{"compound": "Pb4STe3", "space_group": "C2/m", "method": "PET-OMat-S (machine-learned potential)", "ΔEf [eV atom⁻¹]": -0.43}
{"compound": "WMo10", "space_group": "C2/m", "method": "hybrid DFT (HSE06)", "remark": "doubtful: it includes the strain energy of another functional's geometry", "ΔEf [eV atom⁻¹]": 0.00}
{"compound": "Na₂GeS₃", "space_group": "P2₁/c", "method": "OFR2", "remark": "doubtful: it includes the strain energy of another functional's geometry", "ΔEf [eV atom⁻¹]": -0.92}
{"compound": "Lu₂SrF₈", "space_group": "C2/m", "method": "hybrid DFT (HSE06)", "ΔEf [eV atom⁻¹]": -4.21}
{"compound": "CsBrCl2", "space_group": "P63/mmc", "method": "hybrid DFT (HSE06)", "ΔEf [eV atom⁻¹]": -1.14}
{"compound": "RuCrTa₆", "space_group": "I4/mmm", "method": "vdW-DF-cx", "remark": "doubtful: it includes the strain energy of another functional's geometry", "ΔEf [eV atom⁻¹]": -0.14}
{"compound": "SnSi8C", "space_group": "Cm", "method": "r2SCAN+SOC", "remark": "doubtful: it includes the strain energy of another functional's geometry", "ΔEf [eV atom⁻¹]": 0.20}
{"compound": "Zn₇Ag₂Ca₃", "space_group": "R-3m", "method": "hybrid DFT (HSE06)", "remark": "doubtful: it includes the strain energy of another functional's geometry", "ΔEf [eV atom⁻¹]": -0.22}
{"compound": "Ni₃TiSi₄", "space_group": "Pmc2₁", "method": "vdW-DF-cx", "remark": "doubtful: it includes the strain energy of another functional's geometry", "ΔEf [eV atom⁻¹]": -0.50}
{"compound": "CuPd₂Hf", "space_group": "I4/mmm", "method": "DFT (PBEsol)", "ΔEf [eV atom⁻¹]": -0.65}
{"compound": "Cr₃TiTe₈", "space_group": "R-3m", "method": "TM", "remark": "doubtful: it includes the strain energy of another functional's geometry", "ΔEf [eV atom⁻¹]": -0.35}
{"compound": "BiCuTlCl₆", "space_group": "C2", "method": "PET-OMat-S (machine-learned potential)", "ΔEf [eV atom⁻¹]": -1.02}
{"compound": "ZnO", "space_group": "I4/m", "method": "vdW-DF2", "remark": "doubtful: it includes the strain energy of another functional's geometry", "ΔEf [eV atom⁻¹]": -1.57, "observed": "ZnO (P63mc): formation enthalpy -1.8161 eV/atom (single crystal, 298.15 K, calorimetry)"}
{"compound": "SnZrHf₂Se₈", "space_group": "C2/m", "method": "r2SCAN+rVV10", "ΔEf [eV atom⁻¹]": -1.23}
{"compound": "In₃Se₄", "space_group": "R-3m", "method": "DFT (LDA)", "ΔEf [eV atom⁻¹]": -0.52}
{"compound": "Zn₆TeS₅", "space_group": "P31m", "method": "DFT (LDA)", "remark": "doubtful: it includes the strain energy of another functional's geometry", "ΔEf [eV atom⁻¹]": -0.73}
{"compound": "MgZr5Zn4", "space_group": "P4/mmm", "method": "DFT (r2SCAN)", "ΔEf [eV atom⁻¹]": -0.24}
{"compound": "AlPSiS", "space_group": "P3m1", "method": "r2SCAN+D3(BJ)", "ΔEf [eV atom⁻¹]": -0.62}
{"compound": "NbTi₅", "space_group": "Amm2", "method": "r2SCAN+SOC", "remark": "doubtful: it includes the strain energy of another functional's geometry", "ΔEf [eV atom⁻¹]": 0.06}
{"compound": "Ge₃Si₂C", "space_group": "Cm", "method": "DFT (LDA)", "remark": "doubtful: it includes the strain energy of another functional's geometry", "ΔEf [eV atom⁻¹]": 0.26}
{"compound": "AlZn₂Ba", "space_group": "R3m", "method": "vdW-DF-cx", "ΔEf [eV atom⁻¹]": -0.19}
{"compound": "Ga₂Ca₃Ge₂", "space_group": "Immm", "method": "DFT (PBEsol)", "ΔEf [eV atom⁻¹]": -0.64}
{"compound": "ordered InP₀.₄As₀.₆", "space_group": "I-4m2", "method": "DFT (LDA)", "remark": "doubtful: it includes the strain energy of another functional's geometry", "ΔEf [eV atom⁻¹]": -0.20}
{"compound": "CuPtMg₄", "space_group": "I422", "method": "DFT (r2SCAN)", "ΔEf [eV atom⁻¹]": -0.43}